Computed values

OH-terminated α-cristobalite SiO2(101) bearing 4.9 single Si–OH groups per square nanometer, Te atom (in C5H14OSbSiTe; bonded to Si and Sb) of the adsorbed product of the step O-Sb(OEt)2* + Te(SiMe3)2 → O-Sb(OEt)(Te(SiMe3))* + SiMe3(OEt) (earlier: Sb(OEt)3 binds at O-H and loses OEt as EtOH), at a coverage of 0.61/nm² by r2SCAN ΔSCF on r2SCAN+rVV10 geometries (remark: not checked against measurements; the product may have lower forms; less sure, as electrons probably drifted into a level that the hole pulls down) → core-level Te 3d5/2 binding-energy shift (relative to Te bonded to 2 Si in gaseous Te(SiMe3)2) 0.11 eV, final-state (screening) part of the Te 3d5/2 shift (relative to Te bonded to 2 Si in gaseous Te(SiMe3)2) -0.80 eV
bare molybdenum (110) substrate, band of the bend of SiH bonded to four Mo (2 modes per cell) at the reacting site after the step SiH2* → SiH* + H* (earlier: SiH4 dissociates at its bond to H, then the fragment gives H to the face), 1.1 nm² surface cell by rev-vdW-DF2 (remark: not checked against measurements; the product may have lower forms) → absolute IR intensity A per cell (E-field perpendicular to the surface) 0.0 km/mol
Cl-passivated 2×1 Si(100) surface with each dimer atom capped by a single Cl, one impact of a neutral 25 eV Xe atom, perpendicular incidence, path 1.91 Å from one Si lying 1.2 Å below the top and 0.14 Å from a second Si lying 2.5 Å below the top, slab temperature 0 K, depths referenced to the highest host atom, positive downward by r2SCAN molecular dynamics (remark: one trajectory, not a mean) → instantaneous projectile kinetic energy (t = 576.7 fs) 0.11 eV
chlorinated monoclinic HfO2(-111), with 9.2 Cl per nm², ligand transfer Cl* + Zn(CH3)2 → CH3* + ZnCl(CH3), which hands CH3 to a top Hf atom (originally bonded to 4 O and 3 Cl), 1.31 nm² cell by RPBE//r2SCAN+rVV10 (remark: not checked against measurements; includes the strain of a crowded layer) → pre-reaction adsorption energy, negative for a bound state 0.22 eV, reaction energy with the surface in its lowest-energy configuration found, separated reactants to separated products 0.46 eV
α-aluminium oxide, Zn(Al)–C(Al), charge +1, C1 symmetry, local vibrational mode: the 2nd highest of 3 by DFT-r2SCAN → proportion of the vibrational mode's kinetic energy localised on the carbon of the defect 0.75, fraction of the mode's kinetic energy on an O atom 1.30 Å from the defect's C (larger fraction of 2 such atoms) 0.11, KE(O)/KE(mode) for O at 1.30 Å from defect C (lower ratio of 2 such atoms) 0.10, tilt of the defect C atom's oscillation direction away from the c-axis 90 deg
amorphous oxide of Ga and Zn in the atomic ratio 2:1, interstitial H (charge 0; as H on metal; nearest metals Zn at 1.7 Å, Zn at 1.8 Å, Zn at 2.1 Å, Ga at 3.3 Å and Ga at 3.5 Å) by DFT-HSE06 (remark: not checked against measurements; a learned potential made the glass) → formation energy of this charge state above the mean of its two neighbours, positive if never stable, hydride only at -1 2.45 eV
CuAl2 (copper dialuminide) (I4/mcm, #140), unsupported 1.12-nm-thick nanosheet with (101) faces, made, 18 atomic planes, both sides ending in Al 0.34 Å above the adjacent Cu plane as cut, ordered N overlayer adsorbed on the upper side at 4.3 atoms nm⁻², current in the [1-1-1] direction at 300 K by PBEsol on rescaled r2SCAN geometries (remark: not checked against measurements; partly reconstructed from the ideal cut) → Sharvin conductance per unit width with EF shifted by -0.2 eV 6.42 G₀/nm, Sharvin conductance per unit width with EF shifted by -0.1 eV 5.89 G₀/nm, Sharvin conductance per unit width with EF shifted by +0.1 eV 5.90 G₀/nm, Sharvin conductance per unit width with EF shifted by +0.2 eV 5.88 G₀/nm
AlN(10-10) with one NH2 on each surface Al atom and one H on each surface N atom, Br atom (no bond to the surface; accepting 4 H bonds from N) of reacted HBr (split into Br (with no bond to the surface) and H (on N)), at a coverage of 1.08/nm² by r2SCAN ΔSCF on r2SCAN+rVV10 geometries (remark: not checked against measurements; other products may be lower) → ΔBE(Br 3d5/2) vs. Br bonded to H in HBr(g) -5.66 eV, initial-state contribution to the bromine 3d5/2 chemical shift from bromine bonded to hydrogen in HBr vapour -3.42 eV, final-state term of ΔBE(Br 3d5/2) vs. gas-phase HBr (reference Br bonded to H) -2.24 eV
interstitial B in amorphous Ru46W28N26, largest interstitial voids as initial sites, relaxed, arithmetic mean over sites by PBEsol on r2SCAN geometries (remark: not checked against measurements; a learned potential made the glass) → solution energy with bulk boron as the reference state -0.76 eV
MFM capacitor at 0 V (ferroelectric: tetragonal P4mm PbTiO3 (001), both electrodes: Au (001)), 17 cation planes thick, TiO2-terminated, fcc Au electrodes strained to the film, abrupt single-domain model by LDA on r2SCAN+rVV10 geometries (remark: the same calculation in HSE06 missed its lab check; the electrode is strained by up to 5.7%; sensitive to the k-mesh; a band edge is near the Fermi level in r2SCAN+rVV10, so carriers may spill into the film) → Schottky barrier for electrons ΦBn (P away from the contact) 0.91 eV, n-type Schottky barrier with polarisation pointing towards the interface 0.09 eV, hole barrier Φh at the interface with negative bound polarization charge 0.69 eV, hole Schottky barrier height with polarization pointing toward the interface 1.50 eV
Ge(111), with one H on each top Ge atom, ordered monolayer of the alkene C12H7F17 (Ge-H* + R-CH=CH2 → Ge-CH2CH2R*, R = 1H,1H,2H,2H-perfluorodecyl), 3.61 molecules per nm², 2 per cell by BEEF-vdW on rev-vdW-DF2 geometries (remark: this kind of calculation missed its lab check; such changes were mostly too negative) → work function shift ΔΦ on coating (vacuum-level step, excluding band bending) 0.98 eV
hydroxylated hexagonal La2O3(0001) (10.0 OH/nm²), surface O atom (bonded to 3 La, and to Zr of the adsorbate; 0.9 Å below the adsorbate-free surface's top heavy atom) beside the adsorbed product of the step O-H* + ZrCl4 → O-ZrCl3* + HCl, at a coverage of 0.83/nm² by PBEsol ΔSCF on r2SCAN+rVV10 geometries (remark: its lab check passed, but had no case like this; one of several forms of this termination; the surface is metastable, as it has a lower form; the substrate's O line converged slowly; the product may have lower forms; a little less sure, as it converged slowly) → XPS chemical shift of O 1s from the substrate component 0.99 eV